| crystal | space group | case | theory | remark | result | experiment |
|---|---|---|---|---|---|---|
| zinc-blende FeN | - | (110) face, film thickness 16.2 Å | DFT (PBEsol) | doubtful | average nearest-neighbor distance 1.784 Å; slab thickness d between the centres of the outermost atoms 14.88 Å; min. internuclear distance 1.727 Å | - |
| wurtzite OZn | - | - | GLLB-SC | - | calculated smallest valence-to-conduction band gap at the same k-point 2.330 eV | band gap 3.2 eV (bulk) |
| PdNiInSb | - | (100) film, about 7 Å thick (on the ordered crystal's own axes), with Au for the outermost In | r2SCAN meta-GGA | - | electronic density of states near the Fermi level (within about 0.2 eV) 0.594 states/eV per atom | - |
| C₂NbSi | R3m | (11-20) face, film thickness 8.0 Å | DFT (PBE) | - | electronic density of states near the Fermi level (within about 0.2 eV) 0.295 states/eV per atom | - |